According to harmonic transition-state theory on rev-vdW-DF2, the elementary step Al(CH3)F2* → Al(CH3)F* + F* on the Al-terminated (110) surface of γ-TiAl (remark: this method missed its lab check on barriers) has a log10 k_fwd (s⁻¹) at 200 °C of 6.8, a log10 k_fwd (s⁻¹) at 300 °C of 7.9, a log10 k_fwd (s⁻¹) at 400 °C of 8.7, a lg(k_rev/s⁻¹) at 300 °C, site-normalised, unit coverages of 11.1 and a log10 of the fraction of gas-phase collisions with the surface that lead to reaction at 300 °C of 0.0.
According to harmonic transition-state theory on rev-vdW-DF2, SiI* + H* → HI* + Si* on TaSi2 (10-12), Si-terminated surface (remark: this method missed its lab check on barriers; the saddle is mainly another motion than the bond's breaking) has a 200 °C forward rate constant per site at unit coverages, log10(k/s⁻¹) of -4.8, a 300 °C forward rate constant per site at unit coverages, log10(k/s⁻¹) of -1.4, a 400 °C forward rate constant per site at unit coverages, log10(k/s⁻¹) of 0.9 and a lg(k_rev/s⁻¹) at 300 °C, site-normalised, unit coverages of 9.5.
At the harmonic transition-state theory on RPBE//rev-vdW-DF2 level, the reaction NCHO* + O* → NCO* + OH* on the Cu(111) surface shows a 200 °C forward rate constant per site at unit coverages, log10(k/s⁻¹) of 3.8, a 300 °C forward rate constant per site at unit coverages, log10(k/s⁻¹) of 5.5, a 400 °C forward rate constant per site at unit coverages, log10(k/s⁻¹) of 6.7 and a lg(k_rev/s⁻¹) at 300 °C, site-normalised, unit coverages of -6.6.
According to harmonic transition-state theory on rev-vdW-DF2, BHF(ads) → BF(ads) + H(ads) on the Rh(211) surface (remark: this method missed its lab check on barriers; the saddle is mainly another motion than the bond's breaking) has a log10 k_fwd (s⁻¹) at 200 °C of 12.5, a log10 k_fwd (s⁻¹) at 300 °C of 12.5, a log10 k_fwd (s⁻¹) at 400 °C of 12.6 and a lg(k_rev/s⁻¹) at 300 °C, site-normalised, unit coverages of -0.3.
According to harmonic transition-state theory on r2SCAN+rVV10//rev-vdW-DF2, the surface reaction O2(ads) → 2 O(ads) on O-precovered tetragonal MoSi2(112) (Si termination, 7.3 O/nm²) (supercell area of 1.24 nm²) (remark: the same calculation in rev-vdW-DF2 missed its lab check on clean surfaces' barriers; the surface itself rearranges; the layer rearranges into a lower form than its reference; an adsorbed state may be short-lived; it may split as it lands; the layer has a lower arrangement that the search missed; counts from the reactant's rearranged layer; the top may be too high, as its layer is in a higher form than the reactant's; may include a further rebuilding of the surface) has a log10 k_fwd (s⁻¹) at 200 °C of 6.3, a log10 k_fwd (s⁻¹) at 300 °C of 7.5 and a log10 k_fwd (s⁻¹) at 400 °C of 8.4.
According to harmonic transition-state theory on rev-vdW-DF2, breakdown of CNH2 already adsorbed on ruthenium (0001) into NH2* and adsorbed C (remark: this method missed its lab check on barriers) has a log10 k_fwd (s⁻¹) at 200 °C of -0.4, a log10 k_fwd (s⁻¹) at 300 °C of 2.1, a log10 k_fwd (s⁻¹) at 400 °C of 3.9 and a lg(k_rev/s⁻¹) at 300 °C, site-normalised, unit coverages of 0.8.
At the harmonic transition-state theory on optB88-vdW//rev-vdW-DF2 level, the surface reaction SiHI* → SiI* + H* on the Si-terminated IrSi(011) surface (axes b < a < c) (remark: the same calculation in rev-vdW-DF2 missed its lab check on barriers; the saddle has no imaginary mode on a rigid slab) shows a log10 k_fwd (s⁻¹) at 200 °C of 8.4, a log10 k_fwd (s⁻¹) at 300 °C of 9.2 and a log10 k_fwd (s⁻¹) at 400 °C of 9.7.
According to harmonic transition-state theory on optB88-vdW//rev-vdW-DF2, cyclo[C(CH2)CHCHCHCH]* → cyclo[C(CH2)CCHCHCH]* + H* on the Sc/Si-terminated ScSi(010) surface (axes c < a < b) (remark: the same calculation in rev-vdW-DF2 missed its lab check on barriers) has a log10 k_fwd (s⁻¹) at 200 °C of -2.8, a log10 k_fwd (s⁻¹) at 300 °C of -0.1, a log10 k_fwd (s⁻¹) at 400 °C of 1.9, a lg(k_rev/s⁻¹) at 300 °C, site-normalised, unit coverages of 3.3 and a log10 of the fraction of gas-phase collisions with the surface that lead to reaction at 300 °C of 0.0.